Computed values

Formula & Space group & Case & Theory & Remark & Largest moment on an atom in PBEsol [μB] \\
\hline
monoclinic NdTm₄OsTe₄ & #8 & compare: mixture & DFT (PBEsol) & 4f moments left out & 0.00 \\